First-principles data

Crystal & Space group & Case & Method & Result \\
\hline
paraelectric hexagonal YGaO$_{3}$ & - & - & MACE-MPA-0 (machine-learned potential) & θ$_{D}$ from the mean sound velocity 509.7 K \\
AgPb3 & I4/mmm & +1.5% biaxial strain in the (100) plane, other dimensions held & PBE & calculated bandgap energy 0.00 eV \\
TiSiO4 & R-3m & at 2 GPa & PBE & effective mass of electrons 1.25 m₀ \\
SnPb$_{3}$O$_{4}$ & I4mm & +2.4% biaxial strain in the (001) plane & rev-vdW-DF2 & mean atomic volume 20.0 Å³ per atom \\